First-principles data

With r²SCAN, we obtain for the vanadium silicide VSi2 (space group #70) a computed band gap of 0.00 eV. When VSi2 (P6222) is measured, the band gap is 0 eV (a metal, no gap).
With r²SCAN, we obtain for the mercury gold oxide HgAu2O4 (space group #88) an electronic permittivity by r2SCAN of 7.85.
With PBEsol, we obtain for the Mn-Ni-Al compound Mn3Ni4Al (space group #139) a formation energy of -0.18 eV/atom.
With PBE, we obtain for the Au-Al compound Au4Al (space group #87) a bulk modulus of 126 GPa.
Calculations on the cesium beryllium fluoride CsBeF3 (space group #62) with r²SCAN yield a density of 3.62 g/cm³, an energy above competing phases of -1 meV/atom and a cohesive energy of 4.81 eV/atom.
Calculations on TlPO2F2 (space group P-1) with HSE06 yield a computed least direct gap of 5.51 eV.
With r²SCAN, we obtain for the sodium strontium tin silicide NaSr4SnSi2 (space group #140) a formation energy of -0.54 eV/atom.
With r²SCAN, we obtain for the (001) surface plane of zirconium niobium carbide ZrNbC2 (space group #141) a surface energy of 1.57 J/m2.
With r²SCAN, we obtain for the calcium manganese silicide CaMnSi (space group #129) a net magnetic moment of 0.00 μB/atom.
Calculations on the samarium platinum boride SmPt2B (space group #180) with PBE yield a formation energy of -0.97 eV/atom.
Calculations on the sodium cobalt oxide Na2CoO3 (space group #36) with r2SCAN+U+rVV10 yield a computed least direct gap of 1.70 eV.
With PET-MAD, harmonic (on a structure that the potential relaxed and DFT didn't), we obtain for the silver sulfide Ag2S (space group #129) a lowest optical phonon at Γ (negative if imaginary) by a learned potential of 18 cm⁻¹, a highest phonon at Γ without the LO shift by a learned potential of 293 cm⁻¹, a lowest phonon among the waves that double the cell (negative if imaginary) by a learned potential of 18 cm⁻¹, a most imaginary phonon (negative, or 0 if there is none) by a learned potential of 0 cm⁻¹, a top of the phonon spectrum by a learned potential of 318 cm⁻¹ and a mean phonon frequency by a learned potential of 138 cm⁻¹.
Calculations on Nb2GeC MAX phase with PBE yield a net magnetic moment of 0.00 μB/atom.
Calculations on the silver vanadium oxide Ag3VO4 (space group #161) with r²SCAN yield a density of 6.36 g/cm³, an energy above competing phases of 31 meV/atom and a cohesive energy of 4.31 eV/atom.
With PBE, we obtain for the europium magnesium antimonide EuMg2Sb2 (space group #164) a shear modulus of 26 GPa and a Young's modulus of 63 GPa.
Calculations on Sr2BC2N2(CN) (space group #8) with r2SCAN, on the structure from r2SCAN, of the electrons alone, at long wavelengths yield a refractive index in r2SCAN of 2.215 and a birefringence in r2SCAN of 0.792.
Calculations on cubic perovskite NaMgF3 with HSE06 yield a computed least direct gap of 8.80 eV.
With r²SCAN, we obtain for the Hf-Pt-Cu compound Hf2PtCu (space group #225) a volume of 17.5 Å³/atom.
Calculations on Si4BiAs5 (space group P-3m1) with r2SCAN+rVV10 yield a volume of 24.4 Å³/atom.
With r²SCAN, we obtain for the La-Mn-Ga compound LaMnGa3 (space group #107) a net magnetic moment of 0.79 μB/atom.
Calculations on Cs3Zn4Sb5O18 (space group #150) with r2SCAN+rVV10 yield a volume of 17.3 Å³/atom.
Calculations on the calcium yttrium thorium telluride CaY2ThTe6 (space group #26) with HSE06 yield a computed least direct gap of 0.81 eV.
Calculations on the zinc manganese oxide ZnMn2O4 (space group #88) with a study of an altermagnet's splitting in HSE06 (with r2SCAN+U's k-mesh correction) (remark: from a coarse k-mesh) yield a mean altermagnetic splitting in HSE06 of 0.194 eV.
Calculations on the K-Ba-Ca-Bi compound K3Ba2CaBi3 (space group #44) with PBE yield a volume of 46.9 Å³/atom.